The band of the bend of SiH bonded to three Si (2 modes per cell) at the reacting site after the step Si-H* + HfCp(NMe2)3 → Si-Hf(C5H5)(NMe2)2* + HNMe2 on H-passivated Si(100)-2×1 surface made up of H–Si–Si–H dimers (cell area 1.2 nm²) was studied in rev-vdW-DF2 (remark: not checked against measurements; the product may have lower forms), where its infrared intensity (per cell, field normal to the surface) equals 0.3 km/mol.

The band of the Si-O stretch of OH bonded to Si (mixed with the bend of OH bonded to Si; motion of the slab's own bonds; the higher in wavenumber of 2 such; one mode per cell) at the reacting site after the step O-H* + HfCl4 → O-HfCl3* + HCl on a-SiO2 (4.1 OH/nm²) (cell area 1.5 nm²) was studied in rev-vdW-DF2 (remark: one small patch, and a learned potential made the glass; the product may have lower forms), where its mean length of the stretching bonds equals 1.603 Å.

HfO2 with the antipolar Pbca structure (+1% biaxial strain relative to the polar phase's (111) plane, lowest-energy orientation for this phase) was studied in DFT-r2SCAN (remark: not checked against measurements), where its shortest edge of the pseudocubic cell equals 5.037 Å, its middle edge of the pseudocubic cell equals 5.081 Å and its longest edge of the pseudocubic cell equals 5.257 Å.

Within r2SCAN+rVV10, thiophene adsorbed on clean (110) facet of Mo (1.12 nm² supercell) is found to have a molecular adsorption energy (negative if bound) of -2.88 eV.

Within HSE06 on r2SCAN geometries, an In atom (neighbours O at 2.16, 2.23, 2.26, 2.27 and 2.29 Å; H at 1.80 Å; nearest metal Ga at 3.17 Å; 1.8 Å from the defect) at an O vacancy holding one H (charge -1; as H on metal; the missing O was bonded to 3 In; nearest metals In at 1.6 Å, In at 2.1 Å, In at 2.2 Å, Ga at 2.9 Å and Ga at 3.5 Å) in amorphous InGaZnO4 (cooled at 3 K/ps) (remark: such values missed their lab check, which had only other elements; a learned potential made the glass; metals trap two of the electrons, and in HSE06 such forms are almost never as stable as charge +1; the sign means little, as η is near 1) is found to have a quadrupole coupling C_Q of ¹¹⁵In of -174 MHz and a field-gradient asymmetry η of 0.98.

Tungsten incorporated on the indium sublattice (W_In) in ZB InP (q = +1, 2S = 2, no scattering by free electrons or holes) was studied in HSE06 (partly with r2SCAN force constants) + T-matrix and Boltzmann transport (remark: the same calculation in r2SCAN missed its lab check on dopants that give free carriers; the defect's scattering is probably a little low; leaves out scattering by the defect's spin or reorientation), where its lattice thermal conductivity at 300 K (1e17 defects/cm³) equals 71.6 W/(m K), its lattice thermal conductivity at 300 K (1e18 defects/cm³) equals 70.8 W/(m K), its lattice thermal conductivity at 300 K (1e19 defects/cm³) equals 63.9 W/(m K), its lattice thermal conductivity at 300 K (1e20 defects/cm³) equals 38.3 W/(m K) and its lattice thermal conductivity at 300 K (1e21 defects/cm³) equals 15.7 W/(m K).

Within optB88-vdW//rev-vdW-DF2, *TiNBr2 + *H → *TiNBr + *HBr on the mixed N/Ti-terminated TiN(100) surface (remark: the same calculation in rev-vdW-DF2 missed its lab check; freeing the products takes more than this barrier; only an estimate, as no saddle converged; a reactant or product has no intact minimum) is found to have an activation barrier from the separately adsorbed reactants of 2.25 eV.

Within LAK on r2SCAN geometries, a Zn atom (bonded to 4 O; to 3 O without the defect; 2.46 Å from the defect) at interstitial H (charge -1; as a hydroxyl; nearest metals Ga at 2.4 Å, Zn at 2.5 Å, Ga at 2.8 Å, Ga at 2.9 Å and In at 3.0 Å) in In-Ga-Zn oxide (amorphous, 4:2:3 metal atomic ratio) (remark: such values missed their lab check; a learned potential made the glass; it may ionize in a larger cell; metals trap two of the electrons, and in HSE06 such forms are almost never as stable as charge +1; includes a lasting rearrangement of the glass) is found to have a quadrupole coupling C_Q of ⁶⁷Zn of -27.3 MHz.

Within r2SCAN on r2SCAN+rVV10 geometries, a Ti atom (bonded to 4 Cl, and to 2 O of the surface) of intact adsorbed TiCl4 on OH-terminated amorphous Al2O3 (7.2 OH nm⁻²) (adsorbed at a surface density of 0.90 × 10¹⁴ per cm²) (remark: one small patch, and a learned potential made the glass; the surface is metastable, as it has a lower form; less sure, as electrons probably drifted into a level that the hole pulls down) is found to have a Bader charge of Ti (with the core hole, counting its charge) of 1.83 e and an adsorbate's gain of Bader electrons with the core hole (which overstates the charge transfer) of 0.39.

a reaction intermediate on the gas-phase addition pathway from MoO2Cl2 and BH3 to MoH(O)(BH2O)Cl2 (spin multiplicity 1, containing both the breaking and the forming bonds) was studied in ωB97X-D3(BJ), where its B-H distance (bond that the reaction breaks) equals 1.39 Å, its B-H Mayer bond order (bond that the reaction breaks) equals 0.42, its Mo-H distance (bond that the reaction forms) equals 1.82 Å, its Mo-H Mayer bond order (bond that the reaction forms) equals 0.52, its B-O distance (bond that the reaction forms) equals 1.47 Å and its B-O Mayer bond order (bond that the reaction forms) equals 0.83.

The carbon interstitial (C_i) in beta-Si3N4 (P6_3/m, No. 176) (charge -1, spin 1/2, about Cs symmetry, nucleus: C with 1 N at 1.47 Å and 3 Si at 1.84 to 1.85 Å, part of the defect, 1.47 Å from the atom with the most spin) was studied in r2SCAN on HSE06 geometries (remark: in a test radical the isotropic part was over 25% off the all-electron value), where its isotropic ¹³C hyperfine coupling a equals -14.8 MHz and its axial ¹³C hyperfine coupling b (A∥ = a + 2b) equals -2.47 MHz.

the Langmuir–Hinshelwood step CoCl2(a) + Al(a) → AlCl(a) + CoCl(a) on the Al/Co-terminated (110) face of CoAl was studied in harmonic transition-state theory on rev-vdW-DF2 (remark: this method missed its lab check on barriers; the saddle is only one stage's, and another may be higher; a lower minimum lies just before the saddle; DFT didn't follow the whole path), where its log10 of the forward rate constant in s⁻¹ (200 °C, per site at unit coverages) equals 12.3, its log10 of the forward rate constant in s⁻¹ (300 °C, per site at unit coverages) equals 12.4 and its log10 of the forward rate constant in s⁻¹ (400 °C, per site at unit coverages) equals 12.4.

B substituting for Si at the (211) twin boundary in C11b WSi2 (one solute atom per 0.85 nm²) was studied in DFT-r2SCAN (remark: not checked against measurements), where its Rice-Wang change in the work of separation per solute atom (negative if embrittling) (solute at its most stable site on either fracture surface) equals 0.88 eV, its change in the work of separation per area (solute at its most stable site on either fracture surface) equals 0.16 J/m² and its free-surface segregation energy from a substitutional site in bulk WSi2 (negative if bound) (solute at its most stable site on either fracture surface) equals -0.27 eV.

Within DFT-PBEsol, layered hexagonal AlN doped with 33.3 cat% Gd, held flat (epitaxially strained to the (0001) plane of the wurtzite phase at +3% biaxial strain, single Al32Gd16N48 SQS) (remark: the same calculation in HSE06 missed its lab check; 4f levels left out) is found to have a calculated band gap (counting any defect levels) of 1.24 eV.

Within TASK, an N vacancy near the Si3N4/GaN interface, polar faces of GaN (GaN(000-1)/a-Si3N4, N face, interface 2, 4.0 Å into a-Si3N4, site coordinated by 3 Si) (remark: one site in one model; a metastable level in HSE06; not converged with the cell's size; the same calculation in HSE06 missed its lab check) is found to have a transition level above valence band of GaN (+3/+2) of 1.87 eV.

Within RPBE on r2SCAN geometries, Cd on Ir's site at the top of the slip by 1/6[11-2] on (111) in Ir (Fm-3m) (remark: not checked against measurements) is found to have a segregation energy (on the site nearest the fault plane, negative if bound) of -0.314 eV.